Calculated properties

PBEsol gives lanthanum ruthenium silicide (LaRu2Si2) (I4/mmm, tetragonal) an isochoric thermal pressure coefficient γV at room temperature calculated with PBEsol of 2.68 MPa/K and an absolute value of the average CLTE at room temperature, calculated with PBEsol of 6.9 10⁻⁶/K. PBEsol predicts that PdP4 (P21/c) has an isochoric thermal pressure coefficient γV at room temperature calculated with PBEsol of 3.12 MPa/K.